Simulation summary

Q: What does AM05 give for intermetallic WAu5 (space group Cmmm, no. 65)?
A: The N(E) within ~0.2 eV of EF is 0.791 states/eV per atom.

Task: estimate the DFT-LDA result for Nb2AuC (niobium gold carbide) (space group R-3m, no. 166) ((10-10) in-plane biaxial strain of +0.5%).
Answer: N(E) within ~0.2 eV of EF 0.478 states/eV per atom, mean magnitude of the group velocity on the Fermi surface 4.917 10⁵ m/s, E_strained − E_unstrained 0.826 meV/atom and ⟨σ∥⟩ (tension positive) 1.889 GPa